DFT results

TiVO4 (space group I-4m2, No. 119), started as I-4m2 | DFT (PBE) | ΔEf -2.68 eV atom⁻¹
Ag2CoAl (space group Fm-3m, No. 225) | DFT-LDA (remark: doubtful) | ΔEf 0.12 eV atom⁻¹
AuNiSn2 (space group R3) | DFT-LDA (remark: doubtful: it includes the strain energy of another functional's geometry) | ΔEf -0.20 eV atom⁻¹
WMoS2Te2, sheet | DFT (PBEsol) | ΔEf -0.48 eV atom⁻¹
In5AlP3As3 (space group P3m1, No. 156) | PBE+D3(BJ) (remark: doubtful: it includes the strain energy of another functional's geometry) | ΔEf -0.22 eV atom⁻¹
Ca3Re2CoO9 (space group Cmcm) | PBE+U | ΔEf -2.41 eV atom⁻¹
HgBe3S3Se (space group P3m1) | WC | ΔEf -0.70 eV atom⁻¹
HfZrRe2Si2 (space group Amm2, No. 38) | PET-OMAD-S (machine-learned potential) | ΔEf -0.81 eV atom⁻¹
SnPbGe3SiN8 (space group Pm) | PET-OMat-S (machine-learned potential) | ΔEf 0.08 eV atom⁻¹
CaLaTa2O6 (space group Fm-3m) | DFT (PBE) | ΔEf -2.72 eV atom⁻¹
SnSi2O6 (space group C222, No. 21) | SevenNet-l3i5+D3(BJ) (machine-learned potential) | ΔEf -2.28 eV atom⁻¹
MgZnAsCl (space group P3m1, No. 156) | DFT (PBEsol) | ΔEf -0.48 eV atom⁻¹
HfSiO4 (space group P2) | r2SCAN meta-GGA | ΔEf -3.28 eV atom⁻¹ [measured: HfSiO4 (hafnon (zircon structure), I41/amd): formation enthalpy = -3.5422 eV/atom (298 K, drop solution calorimetry)]
Li2PbSnS5 (space group P3m1, No. 156) | MACE-MPA-0 (machine-learned potential) (remark: doubtful: it includes the strain energy of another functional's geometry) | ΔEf -0.52 eV atom⁻¹
WSeTe (space group P63mc, No. 186) | r2SCAN+rVV10 | ΔEf -0.31 eV atom⁻¹
HfZrTi2N4 (space group Cccm) | DFT (PBE) | ΔEf -1.68 eV atom⁻¹
Ti5Mn4Bi4 (space group R3m) | DFT (PBE) | ΔEf 0.10 eV atom⁻¹
alpha-MgSO4 | DFT (PBEsol) | ΔEf -2.05 eV atom⁻¹ [measured: formation enthalpy = -1284.9 kJ/mol (298 K)]
TiHfS2Se2 (space group P2/m, No. 10) | PBE+D3(BJ) | ΔEf -1.36 eV atom⁻¹
Zr2Nb3C2N3 (space group I4mm, No. 107) | DFT (PBE) | ΔEf -1.07 eV atom⁻¹
Nb2RuCo3 (space group P63/mmc) | SCAN (remark: doubtful: it includes the strain energy of another functional's geometry) | ΔEf -0.13 eV atom⁻¹
RuNbO4 (space group Cmmm, No. 65) | DFT (PBEsol) | ΔEf -1.89 eV atom⁻¹
LaBiAl2O6 (space group P4/mmm, No. 123) | r2SCAN meta-GGA | ΔEf -2.97 eV atom⁻¹
rutile SnO2 (space group P42/mnm) | r2SCAN meta-GGA (remark: doubtful: it includes the strain energy of another functional's geometry) | ΔEf -1.90 eV atom⁻¹ [measured: formation enthalpy = -580.7 kJ/mol (tetragonal, 298 K)]
Ga8Te2Se3S3 (space group Cm, No. 8) | PET-OMat-S+D3(BJ) (machine-learned potential) | ΔEf -0.52 eV atom⁻¹
K6HgTe4 (space group P63mc, No. 186) | PET-MAD-S 1.6 (machine-learned potential) | ΔEf -1.13 eV atom⁻¹
BaMn3O7 (space group Pmmn, No. 59) | PBE+U | ΔEf -1.88 eV atom⁻¹
MoFeGe (space group Pnma, No. 62) | DFT (PBE) | ΔEf -0.06 eV atom⁻¹
Cu2CdPbO4 (space group P4mm, No. 99) | r2SCAN+rVV10 (remark: doubtful: it includes the strain energy of another functional's geometry) | ΔEf -0.77 eV atom⁻¹
PdIr3Ge2Si2 (space group Pm, No. 6) | r2SCAN meta-GGA | ΔEf -0.55 eV atom⁻¹
Hf2TiC3 (space group I4/mmm) | DFT (PBEsol) | ΔEf -0.93 eV atom⁻¹
Al2TeSe (space group R3m, No. 160) | DFT-LDA | ΔEf -0.51 eV atom⁻¹